[r2SCAN+rVV10] Si52N56H16 model of Si-rich a-SiN:H with 13% hydrogen content, reaction Si-N + H2O → Si-OH + H-N of one molecule with one Si-N bond, at one 1.75 Å bond picked for a low transition state, with the attacked Si bonded to 3 N and 1 Si, and the leaving N to 1 H and 2 Si at angles of 109° and 123° to the bond (remark: barely checked against measurements; the glass is a bond-switching model; probably about 0.2 eV too low, to judge by coupled cluster on molecules; the attacked bond doesn't fully break): TS energy (relative to the isolated molecule and bare glass) = -0.03 eV, reaction barrier measured from the molecule's most stable state beside the bond = 0.55 eV
[rev-vdW-DF2] out-diffusion of carbon at the Al-terminated (001) surface of θ-CuAl2, 1.4 C nm⁻², initial state: lowest-energy site 2.15–4.3 Å deep, final state: lowest-energy site ≤ 2.15 Å deep (remark: not checked against measurements): overall ΔE‡ (no ZPE correction) = 0.55 eV, shift in activation energy due to zero-point vibrations = -0.03 eV, prefactor of the rate constant at 300 °C = 7.2e+12 s⁻¹
[transition-state theory on HSE06-D3(BJ)//r2SCAN+rVV10 with a ωB97M-V cluster correction] H-passivated Si(001)-(2×1) with nonrebonded SB step edges, reaction H* + H* → H2(g) (recombinative desorption) at two neighbouring atoms of a step's edge (Ge-H and Ge-H), A = 4.73 nm² per surface cell (remark: r2SCAN+rVV10 missed its lab check on barriers; a spin crossing wasn't calculated; a state with two lone dangling bonds may have a lower, spin-polarized form): log10 of the rate constant in s⁻¹ at 400 °C = -3.1, log10 of the rate constant in s⁻¹ at 600 °C = 0.8, log10 of the rate constant in s⁻¹ at 800 °C = 3.3, log10 of the rate constant in s⁻¹ at 1000 °C = 4.9
[ωB97M-V/SMD//B3LYP-D4] OH⁻ attack on the H-rich nitride or polysilazane model cluster SiH2(NH2)-NHSiH3 in water with rupture of the Si–N bond, 1 M etchant, 3 more waters treated explicitly, associative channel (remark: this method missed its lab check; the change with temperature is unreliable; ωB97M-V's Si-N barriers are far below those from measured etch rates): Gibbs energy of activation at 80 °C taken as the largest increase from the reactants or any preceding minimum = 61.2 kJ mol⁻¹, lg(k/s⁻¹) per bond from Eyring theory at 80 °C and c(etchant) = 1 mol/L = 3.8
[rev-vdW-DF2] CH2CC/W(110): net Bader charge of the adsorbate = -1.49 e, ΔΦ (after minus before adsorption) at one adsorbate per 1.14 nm² = -0.11 eV, highest harmonic vibrational frequency of the adsorbate = 3070 cm⁻¹
[r2SCAN] metal-to-metal interface of fcc Ir(111) with an interfacial H dose of 6.9 × 10¹⁴ at/cm², bottom-up layer sequence, 0° between close-packed rows, leads aligned with one another (remark: an idealized interface): average Bader charge of H atoms in the interlayer = -0.11 e, shortest hydrogen-iridium distance = 1.80 Å
[ωB97M-V//ωB97X-D3(BJ)] gas-phase dissociation AlHMeCl⁺ → AlHCl⁺ + CH3 (remark: not checked against measurements): energy change on dissociation at 0 K = 1.08 eV
[r2SCAN+rVV10] clean TiN(100), reaction C6H18NSi2* + H2 → SiMe3(NHSiMe3) + H* at a full inhibitor layer of hexamethyldisilazane (bound by SiMe3(NHSiMe3) → Si2C6H18N* + ½ H2; 1.7 per nm²), A = 1.78 nm² per cell (remark: this method missed its lab check on layers' densities and losses): activation barrier from the adsorbed state = 0.49 eV, energy of the transition state with respect to the separated reactants = 0.46 eV, ΔE_rxn (separated reactants → adsorbed products) = -0.01 eV, overall energy change of reaction from isolated reactants to isolated products = 1.52 eV, desorption energy E_des of the gas-phase product = 1.53 eV
[r2SCAN+rVV10] β-Si3N4(0001) (NH2: 6.0 nm⁻², NH: 6.0 nm⁻²), band of the N-H stretch of weakly hydrogen-bonded NH bonded to two Si (one mode per cell) at the reacting site before the step N-H* + Hf(NMe2)4 → N-Hf(NMe2)3* + HNMe2, in-plane cell area of 1.5 nm²: d_avg of the bonds involved in the stretching mode = 1.021 Å, axial component of the bond's Cartesian interatomic force constant = 38.1 eV/Å², H···N hydrogen-bond length = 2.24 Å
[rev-vdW-DF2] amorphous SiO2 with 4.1 OH/nm², band of the symmetric C-H stretch of CH2 bonded to C and N (one mode per cell) at the reacting site after the step O-H* + O-Hf(NEtMe)3* → (O)2Hf(NEtMe)2* + HNEtMe (earlier: Hf(NEtMe)4 binds at O-H and loses NEtMe as HNEtMe), in-plane cell area of 1.5 nm² (remark: one small patch, and a learned potential made the glass; the product may have lower forms): d_avg of the bonds involved in the stretching mode = 1.109 Å
[DD-PBE0] amorphous gallium zinc oxide (Ga:Zn = 1:5 in atomic ratio) with interstitial hydrogen, N = 150 atoms, sample 2, E_F − E_CBM = 0, with respect to ½H2 (remark: a learned potential made the glass; not checked against measurements): formation energy of the energetically most favourable site, charge +1 = -0.46 eV, formation energy at the most stable site in charge state -1 (hydride only at charge -1) = -0.65 eV, formation energy of a hydroxyl with two nearby trapped electrons at the most stable site in charge state -1 = -0.48 eV
[transition-state theory on r2SCAN on r2SCAN+rVV10 geometries] Si28B24N54C8H10 model of amorphous SiBCN with 8 at.% hydrogen, one Kr atom (remark: not checked against measurements; the glass is a bond-switching model; uncertain by an order of magnitude or more; a real film may be far more permeable): 5-cell median of log₁₀ permeability at 200 °C in the dilute limit, with permeability in mol·m/(m²·s·Pa) = -41.4, 5-cell median of log₁₀ permeability at 400 °C in the dilute limit, with permeability in mol·m/(m²·s·Pa) = -33.4
[RPBE//rev-vdW-DF2] reaction COOH* → CO* + OH* on Al-terminated γ-TiAl(110): E_TS − E_IS, with the adsorbed reactant as initial state = 0.01 eV
[binary-encounter-Bethe (BEB) theory on Hartree-Fock orbitals with an ωB97M-V threshold] gaseous HfCl2I, name: dichloroiodohafnium (remark: not checked against measurements; Hartree-Fock's electronic state may differ from DFT's): k_iz (Maxwellian, T_e = 2 eV) = 5.9e-16 m³/s, k_iz (Maxwellian, T_e = 3 eV) = 4.3e-15 m³/s, k_iz (Maxwellian, T_e = 5 eV) = 2.6e-14 m³/s, k_iz (Maxwellian, T_e = 10 eV) = 1.2e-13 m³/s
[ωB97M-V//PBE0-D3(BJ)] gas-phase reaction SiH3F → SiH2 + HF (remark: not checked against measurements): enthalpy of activation at 298 K (one step) = 358.5 kJ mol⁻¹, one-step Gibbs energy of the transition state relative to the reactants at 298 K and 1 bar = 354 kJ mol⁻¹, one-step Gibbs energy of the transition state relative to the reactants at 500 K and 1 bar = 351 kJ mol⁻¹, one-step Gibbs energy of the transition state relative to the reactants at 700 K and 1 bar = 347 kJ mol⁻¹
[HSE06 on r2SCAN geometries] InP (F-43m) with C on 6.25% of the In sites (1.2×10²¹ cm⁻³), periodic array of neutral dopants, at the undoped r2SCAN+rVV10 lattice, site symmetry 3m, no spin-orbit coupling (remark: not checked against measurements; another form is close in energy, and other methods may prefer it; the valence band edge is ill-defined): theoretical mean energy of the majority-spin in-gap impurity band above the valence band maximum = 0.35 eV, theoretical minimum energy E_min of the impurity-derived majority-spin gap states (vs. VBM) = 0.20 eV, theoretical in-gap IB maximum, E_max − E_v (majority spin) = 0.52 eV, occupancy of the majority-spin in-gap impurity band = 100 %, C character of the majority-spin in-gap impurity band = 25 %, weight on the first coordination shell of C of the majority-spin impurity band (IB) within the bandgap = 25 %
[scalar-relativistic LDA] an isolated pair of neutral Si and Ca atoms, lowest electronic state found, relative to the separate atoms (remark: not checked against measurements): two-body interaction energy at 1.6 Å separation = 5.466 eV, two-body interaction energy at 1.8 Å separation = 2.027 eV, two-body interaction energy at 2 Å separation = 0.313 eV, two-body interaction energy at 2.2 Å separation = -0.903 eV, two-body interaction energy at 2.4 Å separation = -1.765 eV
[scalar-relativistic CCSD(T)] free pair of neutral cadmium and antimony atoms, collision: head-on, energy: CM frame, electronic state: lowest found (remark: not checked against measurements): closest-approach distance at 1 eV = 2.342 Å, closest-approach distance at 3 eV = 2.069 Å, closest-approach distance at 10 eV = 1.786 Å, closest-approach distance at 30 eV = 1.520 Å, closest-approach distance at 100 eV = 1.238 Å, closest-approach distance at 300 eV = 0.989 Å
[rev-vdW-DF2] CH2NH adsorbed on Ru/Si-terminated CsCl-type RuSi(110) (remark: this method missed its lab check on binding energies): ΔG_ads (harmonic approximation, 200 °C, 10 Pa) = 0.12 eV, ΔG_ads (harmonic approximation, 300 °C, 10 Pa) = 0.39 eV, ΔG_ads (harmonic approximation, 400 °C, 10 Pa) = 0.67 eV
[ωB97X-D3(BJ)] ligand-transfer intermediate in the gas-phase reaction MoF6 + AlH3 → MoHF5 + AlH2F, in the singlet state, with the new bonds and those yet to be cleaved: distance between the Al and F atoms that become bonded in the reaction = 1.75 Å, Mayer bond order of the Al–F bond formed in the reaction = 0.70
[r2SCAN+rVV10] h-BN-like AlN with 8.33% Sc substitution on the cation sublattice, layers constrained to be planar, in-plane lattice fixed to that of wurtzite (0001) at +3% biaxial strain, one Al44Sc4N48 special quasirandom structure (remark: not checked against measurements): a-axis lattice parameter = 3.236 Å, c-axis length = 4.276 Å
[transition-state theory on RPBE//r2SCAN+rVV10] chlorinated monoclinic HfO2(-111) surface at a Cl coverage of 9.2 nm⁻², ligand transfer Cl* + BBr3 → Br* + BClBr2, which hands Br to a top Hf atom (originally bonded to 4 O and 3 Cl), surface area of 1.31 nm² per cell (remark: r2SCAN+rVV10 missed its lab check on barriers; a lower path may exist; includes the strain of a crowded layer): log10 of the reaction rate per free site (s⁻¹) from the gas at 1 Torr and 150 °C = -22.4, log10 of the reaction rate per free site (s⁻¹) from the gas at 1 Torr and 250 °C = -18.0, log10 of the reaction rate per free site (s⁻¹) from the gas at 1 Torr and 350 °C = -15.0
[ωB97M-V/SMD//B3LYP-D4] first transition state in the aqueous cleavage of the Si-C bond of Si(OH)2F-CH2SiH3 (a cluster model of SiC or SiCO) by OH⁻, 3 further explicit waters, etchant at 1 mol/L, associative path; at this point: Si-O forms and 2 H transfers: Wiberg bond order between the central Si and the leaving C = 0.74, IAO charge on the central Si atom = 1.82 e, IAO charge on the leaving C = -1.12 e, Wiberg index for the partially formed Si-O bond = 0.32
[LAK on r2SCAN geometries] amorphous indium gallium zinc oxide with an atomic ratio of In:Ga:Zn = 5:1:3, O atom (neighbours Ga at 1.85 Å (which has 5 O), In at 2.12 Å (5 O), In at 2.12 Å (4 O); 3.27 Å from the defect) at an O vacancy (charge +1; the missing O was bonded to 3 In and 1 Zn; nearest metals In at 1.9 Å, In at 2.1 Å, In at 2.7 Å, Zn at 2.7 Å and In at 3.6 Å) (remark: not checked against measurements; a learned potential made the glass; it may ionize in a larger cell; this form is never the stable one in HSE06): oxygen-17 isotropic hyperfine coupling (HFC) = -39.2 MHz, smallest-magnitude ¹⁷O A-tensor principal component = -29.2 MHz, principal ¹⁷O HFCC (middle in magnitude) = -29.4 MHz, ¹⁷O hyperfine principal value (largest in magnitude) = -58.8 MHz
[LAK] Rh6Sn4B (P63/mmc), r2SCAN structure: ρ₀λ product along a (constant mean free path approximation) = 49.3 ×10⁻¹⁶ Ω m², product of bulk resistivity and electron mean free path for current along c, with constant mean free path = 22.9 ×10⁻¹⁶ Ω m², ρ×λ figure of merit (constant mean free path, from the isotropic average of the conductivity tensor) = 35.6 ×10⁻¹⁶ Ω m²
[r2SCAN+rVV10] GaN with dual cation substitution by Zn (16.7%) and Zr (16.7%) in the layered-hexagonal (h-BN-type) phase, layers held planar, no applied stress, one SQS realization with cell contents Ga32Zn8Zr8N48: effective coordination number (ECN) of N = 3.7, mean bond length at N sites = 1.994 Å
[r2SCAN] amorphous In-Ga-Zn oxide (In:Ga:Zn = 3:1:2), O atom (bonded to 2 In and 1 Ga; 3.39 Å from the defect) at an O vacancy (charge +2; the missing O was bonded to 1 In and 3 Zn; nearest metals Zn at 2.2 Å, In at 2.3 Å, Zn at 2.5 Å, Zn at 2.5 Å and Zn at 3.4 Å) (remark: such values missed their lab check; a learned potential made the glass): oxygen-17 quadrupolar coupling C_Q = 5.10 MHz, electric field gradient asymmetry parameter = 0.17
[r2SCAN] ZrB2 (P6/mmm), Co migration by the interstitial mechanism (remark: not checked against measurements; may not be converged with the cell's size): E_sol of Co at the highest saddle point (μ_Co = E_bulk) = 7.85 eV
[r2SCAN] LiNbO3 (R3c), LiNbO3-type structure, in compression along [10-10], other stresses relaxed (remark: past the first instability in r2SCAN): Li-O bond length (most elongated or least shortened bond) under a compressive strain of 18% = 2.186 Å, Li-O bond length (most elongated or least shortened bond) under a compressive strain of 20% = 2.254 Å, Li-O bond length (most elongated or least shortened bond) under a compressive strain of 21% = 2.325 Å, Li-O bond length (most elongated or least shortened bond) under a compressive strain of 22% = 2.407 Å
[r2SCAN+rVV10//rev-vdW-DF2] surface decomposition of CH2N* to HCN* + H* on the Si termination of tetragonal-phase WSi2(112) (remark: the same calculation in rev-vdW-DF2 missed its lab check; the barrier may be too low, as DFT didn't follow the whole path): E_TS − E_IS, with the adsorbed reactant as initial state = 1.43 eV
[r2SCAN+rVV10] lanthanum-doped tetragonal HfO2 (space group P42/nmc) with La on 6.25% of its cation sites and compensating vacancies on 1.56% of its O sites, on a (001) polar-phase template at -1% epitaxial strain, in its own energetically favored orientation, one Hf30La2O63 quasirandom configuration (remark: not checked against measurements; the tetragonal cell is distorted, and is tetragonal only on average): pseudocubic lattice parameter, shortest axis = 4.993 Å, second-longest pseudocubic lattice parameter = 5.150 Å, largest pseudocubic lattice parameter = 5.211 Å
[HSE06-D3//r2SCAN+rVV10] RuCp2 adsorbed on fluorinated rutile TiO2(110), with 5.2 terminal F and 5.2 bridging F per nm², not dissociated, surface concentration 0.87E14 cm-2 (remark: not checked against measurements; its spin isn't that in which it was relaxed; the program warned about an electronic state; the gap nearly closes, so it's sensitive to the cell and method; depends on the slab's thickness; the surface is metastable, as it has a lower form): E_ad (negative values indicate attraction to the surface) = -0.81 eV